At the PBEsol + Boltzmann transport with a constant relaxation time level, cubic Ag₃Pt [Pm3̄m, cubic] (geometry optimized at the r²SCAN level) (remark: the same calculation in r2SCAN missed its lab check on Hall coefficients for a constant mean free path) shows a low-field ordinary Hall constant at 295 K (positive if hole-like) of -1.10 ×10⁻¹⁰ m³/C.
According to transition-state theory on r²SCAN+rVV10, bis(tert-butylimido)bis(dimethylamido)molybdenum adsorbed on a full inhibitor layer of butanethiol (bound by BuSH → C4H9S* + ½ H2; 5.9 per nm²), less one molecule per cell, on pristine Mo(110) (in-plane cell area 1.54 nm², pressure of the gas 10 Pa) (remark: not checked against measurements; its electronic state is in doubt; with estimated vibrations) has a lg θ_eq for molecular adsorption at 250 °C, with no reactions considered of -9.9.
At the transition-state theory on HSE06-D3(BJ)//r²SCAN+rVV10 level, the reaction O-H* + O-MoO2Cl* → (O)2MoO2* + HCl (later ligand exchange; following O-H* + MoO2Cl2 → O-MoO2Cl* + HCl; the grafted Mo is bonded to one O of the surface) on Si(100)-(2×1) with one OH and one H per dimer, all OH on the same side of the dimer row (1.18 nm² surface cell) (remark: r2SCAN+rVV10 missed its lab check on barriers) shows a log10 of the rate constant in s⁻¹ at 100 °C of 1.4, a log10 of the rate constant in s⁻¹ at 200 °C of 3.6, a log10 of the rate constant in s⁻¹ at 300 °C of 5.0 and a log10 of the rate constant in s⁻¹ at 400 °C of 6.1.
According to DD-PBE0, F_O in amorphous In-Ga-Zn-O (In:Ga:Zn = 1:3:2) (3-fold O site, pre-defect distances 1.82/1.83 Å to Ga and 1.99 Å to Zn) (remark: a learned potential made the glass; not checked against measurements; one site in one model) has an O vacancy filling energy relative to ½F₂ (q = 0 empty, q = +1 filled, E_F at the CBM, negative if exothermic) of -3.21 eV and an O vacancy filling energy relative to ½F₂ (q = +2 empty, q = +1 filled, E_F at the CBM, negative if exothermic) of -5.98 eV.
According to transition-state theory with Eckart tunneling on r²SCAN-D4//ωB97X-D3(BJ), the gas-phase silylation TiBr4 + SiHCl3 → Ti(SiCl3)Br3 + HBr (remark: not checked against measurements) has a common logarithm of the high-pressure limiting rate coefficient in cm³ molecule⁻¹ s⁻¹ at 100 °C of -41.9, a common logarithm of the high-pressure limiting rate coefficient in cm³ molecule⁻¹ s⁻¹ at 200 °C of -35.9, a common logarithm of the high-pressure limiting rate coefficient in cm³ molecule⁻¹ s⁻¹ at 300 °C of -32.0 and a common logarithm of the high-pressure limiting rate coefficient in cm³ molecule⁻¹ s⁻¹ at 400 °C of -29.3.
According to RPBE//rev-vdW-DF2, splitting of Al(CH₃)₂Cl* into co-products Al(CH₃)Cl* and CH₃* on the (111) face of nickel (remark: it probably has a faster way to split) has a TS energy vs. gas-phase reactant of -0.17 eV.
According to PBEsol (partly with r²SCAN force constants) + T-matrix and Boltzmann transport, an interstitial P atom in 4H-silicon carbide [P6₃mc, hexagonal] (4H structure, charge state +1, orientationally averaged, electron-phonon scattering not included) (remark: the same calculation in r2SCAN missed its lab check on dopants that give free carriers; the defect's scattering is probably a little low; from a small supercell, whose images affect the defect strongly) has a critical defect concentration for a 10% drop in κ_L at 300 K of 2e+18 cm⁻³ and a critical defect concentration for a 50% drop in κ_L at 300 K of 3.4e+19 cm⁻³.
At the ωB97M-V//ωB97X-D3(BJ) level, the gas-phase dissociative ionization e⁻ + GaH2(NHMe) → GaH(NHMe)⁺ + H + 2 e⁻ (remark: not checked against measurements) shows a reaction threshold energy from thermochemistry at 0 K of 10.11 eV.
According to ωB97M-V//ωB97X-D3(BJ), the gas-phase dissociative electron attachment e⁻ + Rh(CO)(PMe3) → Rh(PMe3)⁻ + CO (remark: not checked against measurements) has a reaction threshold energy from thermochemistry at 0 K of 1.65 eV.
At the ωB97M-V/SMD//B3LYP-D4 level, H₂PO₄⁻-induced splitting of Si(OSiH₃)₃-OH (SiO₂ model cluster) at its Si–O bond under aqueous conditions (with 3 extra explicit water molecules and 1 M etchant, via an associative route) (remark: this method missed its lab check; the change with temperature is unreliable) shows a maximum Gibbs energy rise from the reactants or any minimum to a later transition state at 80 °C of 64.0 kJ mol⁻¹, a log10 of the Eyring rate constant per bond (s⁻¹) at 80 °C and 1 M etchant of 3.4, a maximum Gibbs energy rise from the reactants or any minimum to a later transition state at 160 °C of 81.1 kJ mol⁻¹ and a log10 of the Eyring rate constant per bond (s⁻¹) at 160 °C and 1 M etchant of 3.2.
According to ωB97X-D3(BJ), the gas-phase reaction Ru(C2H5)Cp(CO) + Si(CH3)(OSiH3)3 → Ru(Si(OSiH3)3)(C2H5)(CH3)Cp(CO) (second reactant: a molecular model of a methyl; surface modeled: a low-k organosilicate) has a Hirshfeld charge of Ru in the first reactant of 0.29 e, a reacting Si-C bond distance in reactant 2 of 1.84 Å, a Mayer bond order of the second reactant's reacting silicon–carbon bond of 1.22 and a Hirshfeld partial charge on Si at the reaction site of the second reactant of 0.57 e.
According to rev-vdW-DF2//PBE0-D3(BJ), the gas-phase reaction AlH2Cp → AlHCp + H (remark: not checked against measurements) has an enthalpy of reaction at 298 K of 321.6 kJ mol⁻¹.
According to RPBE ΔSCF on r²SCAN+rVV10 geometries, a Mo atom (in F5Mo; bonded to 5 F, and to Si and Ni of the surface) of reacted MoF6 (split into F4Mo (on Ni and Si) and 2 × F (on Si)) on clean (010)-oriented NiSi surface (Pnma convention, b shorter than a and c) (areal coverage of 0.89 per square nanometer) (remark: its lab check passed, but had no case like this; the thin slab distorts; the surface is metastable, as it has a lower form; its calibration, in a metal, may not carry over; other products may be lower; less sure for a transition metal in a compound) has a BE(Mo 3d5/2) relative to the Fermi edge with single-line experimental calibration of 229.22 eV.
At the CCSD(T)//ωB97X-D3(BJ) level, dissociative ionization of gaseous CoH₂Cl by electron impact to give rearranged CoHCl⁺, neutral H and 2 outgoing electrons (remark: not checked against measurements; some of this molecule's thresholds have a large triples correction; a ground state's spin is unsure; a species has a lower, rearranged form) shows a reaction threshold energy from thermochemistry at 0 K of 9.73 eV.
At the PBEsol on r²SCAN geometries level, amorphous TiSi with one Ti atom replaced by Ag (avg. over sites) (remark: not checked against measurements; a learned potential made the glass) shows an energy of substitution with Ag and Ti chemical potentials taken from the bulk elements of 1.76 eV.
At the r²SCAN + transition-state theory with r²SCAN vibrations level, orthorhombic Al₃Ni₅ [Cmmm, orthorhombic] (stoichiometric composition, lattice parameter a smaller than b) (remark: this method missed its lab check on diffusion in compounds; a lower path may exist) shows an activation energy for net-transport (non-tracer) diffusion of Ni along the c axis at 300 °C of 3.03 eV, a base-10 logarithm of the net-transport diffusion coefficient of nickel along [001], as distinct from its tracer value, in cm²/s at 100 °C of -42.1, a base-10 logarithm of the net-transport diffusion coefficient of nickel along [001], as distinct from its tracer value, in cm²/s at 300 °C of -27.9, a base-10 logarithm of the net-transport diffusion coefficient of nickel along [001], as distinct from its tracer value, in cm²/s at 400 °C of -23.9, a frequency factor D_0 for net transport of nickel along c, as distinct from tracer diffusion of 0.06 cm²/s and an activation volume for net-transport (non-tracer) diffusion of Ni along the c axis of 0.87 atomic volumes.
According to CCSD(T)//ωB97X-D3(BJ), gaseous MnMe (name: methylmanganese) (remark: not checked against measurements) has a negative-ion vertical detachment energy of 0.88 eV.
At the PBEsol level, the band of the O-H stretch of OH bonded to Si (one mode per cell) at the reacting site after the step O-HfCl3* + NH3 → O-HfCl2(NH2)* + HCl (earlier: HfCl4 binds at O-H and loses Cl as HCl) on (101)-oriented alpha-cristobalite SiO₂ with 4.9 Q3 Si-OH surface sites per nm² (cell area 1.6 nm²) (remark: not checked against measurements; the product may have lower forms; rough, from few k-points) shows an IR band intensity per simulation cell (sum over both field directions parallel to the surface) of 390 km/mol.
According to r2SCAN, oxygen adsorption system on fcc iridium (100) with one adsorbed atom per cell (periodic surface cell of 118 Å²) (remark: not checked against measurements) has a share of surface-reflected electrons that conserve k∥ of 0.77 and an interband reflection probability of electrons of 0.24.
According to PW6B95-D3(BJ)//ωB97X-D3(BJ), the bimolecular oxidative-addition reaction between RhCl(CO)(g) and NH₃(g) producing RhH(NH₂)Cl(CO)(g) (remark: the same calculation in ωB97M-V missed its lab check on transition metals' reaction enthalpies) has a ΔH_rxn at 298 K of -15.5 kJ mol⁻¹.
According to r²SCAN+rVV10//rev-vdW-DF2, N-covered RuAl(100) surface with Al termination (atomic N adlayer) (surface cell area 1.07 nm²) (remark: not checked against measurements; lies above a mixture of thinner and denser layers in rev-vdW-DF2) has a mean formation energy per adsorbate at 3.7 per nm², against N₂(g) of -0.58 eV, a mean formation energy per adsorbate at 5.6 per nm², against N₂(g) of -0.67 eV, a mean formation energy per adsorbate at 7.4 per nm², against N₂(g) of -0.73 eV and a mean formation energy per adsorbate at 9.3 per nm², against N₂(g) of -0.78 eV.
According to RPBE on rescaled PBEsol geometries, the ruthenium impurity atom on the (100) facet of cubic copper (Cu) [Fm3̄m, cubic] ((9 1̄ 1) vicinal without reconstruction, Ru adatoms on 11.4 Å wide terraces separated by steps running along [011], Ru–Ru spacing 7.6 Å parallel to the steps) (remark: relaxed with another moment than this method's) has a Ru site moment, m(Ru) of 1.9 Bohr magnetons.
At the rev-vdW-DF2 level, Ti_6 on clean MgO(100) (unreacted with the surface) (remark: the same calculation in r2SCAN+rVV10 missed its lab check) shows an energy of the heaped or upright form less the flat-lying form of -1.19 eV.
At the ωB97M-V/SMD//B3LYP-D4 with 12 explicit outer waters and a learned potential's vibrations level, the aqueous conversion of [Co(NH3)4(H2O)2]²⁺ (octahedral, quartet) to [Co(NH3)4]²⁺ (tetrahedral, quartet) (balanced with H2O(l)) (remark: not checked against measurements; unsure by about 10 kJ/mol) shows a change in standard Gibbs free energy at 25 °C of 37.0 kJ mol⁻¹.